We ran PBEsol ΔSCF on r2SCAN geometries on F on O's site next to F on O's site in α-Al2O3 (R-3c) (charge 0, atom: F with 2 Al at 1.74 to 1.82 Å, part of the defect) (remark: such values missed their lab check, which had only other elements) and found that its F 1s binding energy minus that of fluorine substituting for oxygen in charge state +1 is -1.96 eV.
We ran r2SCAN ΔSCF on r2SCAN+rVV10 geometries on an F atom (bonded to Si, and to Hf of the surface) of intact adsorbed SiF4 on amorphous HfO2 with 6.7 OH per nm² (coverage 0.84 per nm²) (remark: not checked against measurements; one small patch, and a learned potential made the glass) and found that its F 1s core-electron binding energy shift (ΔCEBE) relative to F bound to Si in an isolated SiF$_{4}$ molecule is -4.36 eV, its initial-state component of the F 1s binding energy shift with respect to F bound to Si in gaseous SiF$_{4}$ is -2.11 eV and its F 1s core-level shift minus its initial-state part, relative to F bonded to Si in gas-phase SiF$_{4}$ is -2.25 eV.
When an F atom (bonded to C; F-C 1.35 Å; one of 2 alike) of intact adsorbed hexafluorobutadiene on bare Ru(0001) slab (0.99 nm⁻² coverage) is calculated with RPBE ΔSCF on r2SCAN+rVV10 geometries (remark: not checked against measurements), the chemical shift ΔE$_{b}$ of the F 1s photoelectron line against C$_{4}$F$_{6}$ vapour (F on C, 1.31 Å from its non-hydrogen neighbour) once the substrate's work function before adsorption is added is -3.76 eV.
When an F atom (bonded to Ti; accepting an H bond from O; one of 4 alike) of intact adsorbed TiF4 on α-cristobalite SiO$_{2}$(101) with 4.9 Q³ silanols/nm² (0.61 nm⁻² coverage) is calculated with HSE06 ΔSCF on r2SCAN+rVV10 geometries (remark: not checked against measurements), the F 1s core-electron binding energy shift (ΔCEBE) relative to F bound to Ti in an isolated TiF$_{4}$ molecule is -1.93 eV.
We ran PBEsol ΔSCF on r2SCAN+rVV10 geometries on an F atom (bonded to C) of intact adsorbed CF3COOH on bare TiN(100) surface (0.86 nm⁻² coverage) (remark: not checked against measurements; at best metastable, as a reacted form is lower; the hole is probably overscreened in this small cell) and found that its chemical shift of the fluorine 1s binding energy relative to fluorine bonded to carbon in CF$_{3}$COOH vapour, corrected by adding the work function of the adsorbate-free surface is -2.24 eV.
When an F atom (bonded to Ti) of intact adsorbed TiF4 on bare RuAl(110) surface (1.00 nm⁻² coverage) is calculated with RPBE ΔSCF on r2SCAN+rVV10 geometries (remark: not checked against measurements), the chemical shift of the fluorine 1s binding energy relative to fluorine bonded to titanium in TiF$_{4}$ vapour, corrected by adding the work function of the adsorbate-free surface is -4.10 eV.
When an F atom (bonded to Si of the surface; one of 3 alike) of reacted ClF3 (split into Cl (on Si) and 3 × F (on Si)) on Si(100)-(2×1) with every dimer capped by one NH$_{2}$ and one H, the NH$_{2}$ groups aligned on one side of the row (0.85 nm⁻² coverage) is calculated with r2SCAN ΔSCF on r2SCAN+rVV10 geometries (remark: not checked against measurements; other products may be lower), the F 1s CLS w.r.t. site-averaged Cl-bound F in ClF$_{3}$(g) is -3.81 eV, the initial-state part of the F 1s shift (relative to F bonded to Cl in gaseous ClF3, the mean over its unlike such atoms) is -2.13 eV and the final-state (screening) part of the F 1s shift (relative to F bonded to Cl in gaseous ClF3, the mean over its unlike such atoms) is -1.68 eV.
When the lithium–fluorine complex (Li$_{\mathrm{Zn}}$–F$_{\mathrm{O}}$) in InGaZnO$_{4}$ (IGZO) (P2/m) (Ga and Zn ordered in rows, charge 0, on the O site with 1 Zn at 1.98 Å and 3 In at 2.15 to 2.17 Å, atom: F with 1 Li at 2.10 Å and 3 In at 2.27 to 2.29 Å, part of the defect) is calculated with PBEsol ΔSCF on r2SCAN geometries (remark: such values missed their lab check, which had only other elements), the F 1s binding energy minus that of fluorine substituting for oxygen in charge state +1 is -0.53 eV.
We ran HSE06 ΔSCF on r2SCAN geometries on the fluorine–magnesium complex (F$_{\mathrm{i}}$–Mg$_{\mathrm{Ga}}$) in wurtzite gallium nitride (charge -2, atom: F with 1 Mg at 1.88 Å, 2 Ga at 1.99 Å and 6 N at 2.34 to 2.45 Å, part of the defect) (remark: such values missed their lab check, which had only other elements) and found that its F 1s binding energy minus that of fluorine substituting for nitrogen in charge state +2 is -4.19 eV.
We ran HSE06 ΔSCF on r2SCAN+rVV10 geometries on an F atom (bonded to Si of the surface) of reacted XeF2 (split into Xe (with no bond to the surface), F (on Si) and F (on Ge)) on Si0.5Ge0.5(100)-(2×1), with one H on each dimer atom (coverage 0.82 per nm²) (remark: not checked against measurements; one random arrangement of the alloy; other products may be lower) and found that its F 1s core-electron binding energy shift (ΔCEBE) relative to F bound to Xe in an isolated XeF$_{2}$ molecule is -0.85 eV.